DFT results

- InAl<sub>3</sub>As<sub>3</sub>Sb (P3m1), (11-20) slab, t<sub>film</sub> = 10.4 Å: DFT (r2SCAN) electron affinity 3.80 eV
- OsBiSe (P2<sub>1</sub>/c), (010) slab, t<sub>film</sub> = 12.8 Å: optPBE-vdW electron affinity 4.57 eV
- GeO<sub>2</sub> (C2/m), (001) slab, t<sub>film</sub> = 10.5 Å: r²SCAN+rVV10 electron affinity 5.36 eV
- BaCaAsF, (101) surface slab, thickness t ≈ 8 Å (ordered-cell indices), Cd substitution at the outermost Ca sites: DFT-PBEsol electron affinity 2.89 eV
- Al3GaInSb5(010) surface (Cm), thickness t = 6.6 Å: DFT (r2SCAN) electron affinity 4.68 eV
- HgZn2S2Se (P3m1), (11-20) surface, 4.0 Å film: hybrid DFT (HSE06) electron affinity 3.50 eV
- Eu2H3Br (P-3m1), (11-20) surface, 4.0 Å film: hybrid DFT (HSE06) electron affinity 1.47 eV
- InS, Ga<sub>In</sub> center in a sheet, 1 out of 18: HSE12s electron affinity 4.22 eV
- In<sub>2</sub>Ga<sub>2</sub>STe<sub>3</sub> (R3m), (11-20) slab, t<sub>film</sub> = 6.2 Å: DFT (r2SCAN) electron affinity 4.24 eV
- AlB3As4 (R3m), (11-20) surface, 3.5 Å film: SG4 electron affinity 3.99 eV
- GaAl<sub>2</sub>Te<sub>3</sub> (C2/m), 2D sheet, 2-layer: DFT (LDA) electron affinity 3.39 eV
- BaAs<sub>2</sub>P (C2/m), (001) slab, t<sub>film</sub> = 13.5 Å: DFT (r2SCAN) electron affinity 3.25 eV
- RbTlZn<sub>2</sub>Sb<sub>2</sub> (P-3m1), (11-20) slab, t<sub>film</sub> = 6.8 Å: hybrid DFT (HSE06) electron affinity 3.00 eV
- YTaN<sub>2</sub>O (Pnma), (100) slab, t<sub>film</sub> = 5.7 Å: DFT (r2SCAN) electron affinity 2.43 eV
- Zn<sub>3</sub>Se<sub>2</sub>Te (I-4m2), (100) slab, t<sub>film</sub> = 8.2 Å: DFT (LDA) electron affinity 3.94 eV
- Pb<sub>2</sub>Sn<sub>4</sub>S<sub>3</sub>Se<sub>3</sub> (P-3m1), (10-10) slab, t<sub>film</sub> = 3.6 Å: HSE12 electron affinity 3.74 eV
- Bi2STeI2, neutral S-on-Te antisite in a sheet, 36-atom cell: hybrid DFT (HSE06) (remark: doubtful) electron affinity 4.61 eV
- YZnSbO (P4/nmm), (100) slab, t<sub>film</sub> = 8.1 Å: hybrid DFT (HSE06) electron affinity 2.29 eV
- Al<sub>4</sub>AsSb<sub>3</sub> (P3m1), (11-20) slab, t<sub>film</sub> = 8.5 Å: DFT (LDA) electron affinity 3.84 eV
- Ba<sub>2</sub>HgSb<sub>2</sub> (Cmc2<sub>1</sub>), (100) slab, t<sub>film</sub> = 9.7 Å: hybrid DFT (HSE06) electron affinity 2.65 eV
- Li<sub>2</sub>SrGeS<sub>4</sub> (I-42m), (100) slab, t<sub>film</sub> = 13.0 Å: DFT-PBEsol electron affinity 4.16 eV
- ThCrS<sub>3</sub> (Pnma), (001) slab, t<sub>film</sub> = 5.8 Å: HISS (remark: not the ground state; doubtful) electron affinity 3.95 eV
- scheelite-type SrWO<sub>4</sub>, (101) slab, t<sub>film</sub> = 9.8 Å: vdW-DF-C09 electron affinity 0.99 eV
- W<sub>2</sub>Mo<sub>3</sub>S<sub>9</sub>Se, 2D sheet: DFT (r2SCAN) (remark: doubtful) electron affinity 4.15 eV
- CaSn2Te3, (001) film, about 13 Å thick ({110} on the underlying cubic axes): hybrid DFT (HSE06) electron affinity 4.47 eV
- Al2SiTe (I-42d), (110) surface, 18.9 Å film: DFT-PBEsol electron affinity 4.44 eV
- Bi<sub>2</sub>Sb<sub>2</sub>Se<sub>3</sub>Te<sub>3</sub>, neutral Sb<sub>Te</sub> center (3-fold site) in a sheet, 20 atoms per supercell: TASK (remark: doubtful) electron affinity 4.98 eV
- In<sub>3</sub>BAs<sub>2</sub>Sb<sub>2</sub> (Cm), (010) slab, t<sub>film</sub> = 6.3 Å: HISS+SOC electron affinity 4.53 eV
- ZrW<sub>2</sub>O<sub>8</sub>, N<sub>O</sub> center (1-fold site) in a sheet, 1 out of 24: hybrid DFT (HSE06) electron affinity 6.59 eV
- CoRhAs<sub>2</sub> (P2<sub>1</sub>/m), (010) slab, t<sub>film</sub> = 3.5 Å: HSEsol (remark: doubtful) electron affinity 5.12 eV
- KSnFBr2 (P21/m), sheet, 2 layers: r²SCAN+D3(BJ) electron affinity 2.68 eV
- Ga<sub>2</sub>BN<sub>2</sub>P (Imm2), (100) slab, t<sub>film</sub> = 9.6 Å: r²SCAN+rVV10 electron affinity 3.63 eV